With optB88-vdW//rev-vdW-DF2, we obtain for the reaction cyclo[C(C(C)(CH2))CH(O)CC(C)CHCH]* → CH2C(C)CCHCHC(C)CCHO* on Ru(0001) (remark: not checked against measurements) a reaction energy at infinite separation of the adsorbed species of -0.50 eV.
Calculations on the reaction Al(CH3)F* → Al(CH3)* + F* on Mo(111) with rev-vdW-DF2 (remark: this method puts whole depositions too far uphill) yield a reaction energy at infinite separation of the adsorbed species of 0.38 eV.